[r²SCAN] O₄SiSr₂ (P2₁/m): electron effective mass m* = 0.45 m_0
[r²SCAN] Ag₆Au₅Ga (C2/m): avg. Bader vol. (Ag) = 16.3 Å³, avg. Bader vol. (Au) = 19.0 Å³, avg. Bader vol. (Ga) = 14.1 Å³
[r²SCAN] ordered Ba₀.₅Ca₂.₅Ag (Immm): shear modulus G = 7.3 GPa, elastic modulus (E) = 19.7 GPa, ν = 0.34, crystal density = 3.05 g/cm^3, K = 20.6 GPa, universal anisotropic index = 1.1
[r²SCAN] Na₄S₈ScY₃ (R3̄m): closest Sc–S contact distance = 2.64 Å, closest Y–S contact distance = 2.73 Å, closest Na–S contact distance = 2.88 Å
[r2SCAN+rVV10] Cl₆Na₂RbTl₃ (C2/m): electron mass parallel to the b-axis = 0.66 m_0, electron effective mass along the c axis = 1.1 m_0, effective mass of electrons normal to the (100) plane = 9.6 m_0
[r²SCAN] Bi4MgO8 (P1): single-crystal elastic constant C11 = 119 GPa, single-crystal elastic constant C12 = 60.5 GPa, single-crystal elastic constant C13 = 29.7 GPa, single-crystal elastic constant C22 = 138 GPa, single-crystal elastic constant C23 = 66.2 GPa, single-crystal elastic constant C33 = 122 GPa
[r²SCAN] Rb₃Cm(PO₄)₂ (P3̄m1): Rb 4p electron count per atom (filled states) = 6.0, occupied Rb 4p band center relative to the valence band maximum = -9.59 eV, Cm 6d orbital occupancy per atom = 1.2, ε_6d − E_VBM (Cm, occupied states) = -4.22 eV, Cm 5f orbital occupancy per atom = 7.1, ε_5f − E_VBM (Cm, occupied states) = -0.76 eV
[r²SCAN] Au₆Pd₃Ti₂ (C2/m): single-crystal elastic constant C11 = 237 GPa, single-crystal elastic constant C12 = 156 GPa, single-crystal elastic constant C13 = 126 GPa, single-crystal elastic constant C22 = 220 GPa, single-crystal elastic constant C23 = 162 GPa, single-crystal elastic constant C33 = 218 GPa
[r2SCAN+rVV10] K₂SbScTe₄ (P2/m): mh at 2° to [100] = 0.38 m_0, b-axis hole mass mh,b = 1.5 m_0, hole effective mass at 2° from the normal to the ab plane = 6.9 m_0
[r2SCAN+rVV10] Tl2Ce2PaS6 (C2/m): energy separation between the spin-up and spin-down valence band maxima = 1.73 eV, width of the fully spin-polarized energy window above the CBM = 0.27 eV
[r2SCAN+rVV10] Ra₃Se₂Te (P3̄m1): VB1–VB2 splitting = 0.00 eV
[r²SCAN] InRu₅Si₂Y₂ (P4/mbm): absorption cross section per particle volume (C_abs/V) for a small sphere immersed in water, 400 to 700 nm = 11 μm²/μm³, absorption cross section per particle volume (C_abs/V) for a small sphere immersed in water, 700 to 1350 nm = 6.9 μm²/μm³
[r2SCAN+rVV10] AgCrRbTe₃ (P2₁/m): principal EFG component Vzz at the Rb site = -2.28 ×10²¹ V/m², η of the EFG at Rb = 0.84, magnitude of CQ(Rb) = 7.36 MHz, highest Rb NQR frequency = 4.09 MHz, principal EFG component Vzz at the Ag site = -3.83 ×10²¹ V/m², η of the EFG at Ag = 0.28
[r²SCAN] Cu₄Si₄Tm₃ (Immm): thulium 5d density of states at the Fermi energy per eV per thulium atom = 0.33, copper 3d density of states at the Fermi energy per eV per copper atom = 0.083, silicon 3p density of states at the Fermi energy per eV per silicon atom = 0.16
[r²SCAN] Ca₃In₂N₆Np (C2/m): energy above the convex hull = 24 meV atom⁻¹, cohesive energy per atom = 4.63 eV atom⁻¹, crystal density = 6.79 g/cm^3, formation energy E_f calculated with spin–orbit coupling (SOC) = -0.975 eV atom⁻¹
[r2SCAN+rVV10] ordered Ba₀.₈Sr₀.₂Cl₂ (I4/m): volume per atom = 31.4 Å^3/atom
[r2SCAN+rVV10] ordered Mg₀.₅Zn₀.₅Br₂ (C2/m): electron effective mass m* = 0.39 m_0
[r2SCAN+SOC] Cu₄Ni₂Pt₃ (C2/m): magnetocrystalline anisotropy energy per unit volume = 2.39 MJ/m³, MCA energy = 0.85 meV per magnetic atom, spin-only saturation magnetization μ₀M_s = 0.20 T
[r2SCAN+U] Li2VO2F (C2/m): formation energy = -2.71 eV atom⁻¹
[r²SCAN] Sc2NiGa2 (Amm2) (remark: metallic, and in good metals electrons carry most of the heat): Pugh ratio (K/G) = 1.89, longitudinal elastic wave velocity (vl) = 5.33 km s⁻¹, transverse speed of sound = 2.97 km s⁻¹, average elastic wave velocity vm = 3.30 km s⁻¹, Debye temperature TD = 382 K, minimum phonon thermal conductivity = 0.95 W/(m K)
[r2SCAN+rVV10] Ag₂Cl₄NaRb (I222): VB1–VB2 splitting = 1.62 eV
[r²SCAN] Mg₈Pd₂Sn (C2/m): imaginary part of the interband dielectric function at 3 eV = 5.6, imaginary part of the interband dielectric function at 5 eV = 2.5
[r²SCAN] CaLa₂N₄Th (I4/mmm): volume per atom = 17.8 Å^3/atom
[r2SCAN shifted to the HSE06 gap] Ca₂O₆RhSr (P2₁/c): calculated blueshift of the absorption onset from the bandgap = 0.12 eV, direct absorption edge (α = 10 μm⁻¹) = 1.84 eV, α_direct at λ = 589 nm = 41 per μm, ideal solar cell efficiency η (thickness L = 0.5 μm, direct absorption) = 27.6 %